Task: estimate the PBEsol result for monoclinic Fe₂Pt₅Ni₃ (C2/m, monoclinic) (-1% strain applied along the [010] axis).
Answer: DOS near EF (about ±0.2 eV) 1.023 states/eV per atom, spin polarization near EF -34.59 %, largest atomic spin magnetic moment 2.937 Bohr magnetons, E_strain 0.557 meV per atom and uniaxial stress (+ tensile, − compressive) -1.335 GPa

Q: What does LDA (VWN) give for tetragonal SnTe₃ (P4/mmm, tetragonal) (remark: doubtful)?
A: The DOS near EF (about ±0.2 eV) is 0.528 states/eV per atom and the mean magnitude of the group velocity on the Fermi surface is 9.113 10⁵ m/s.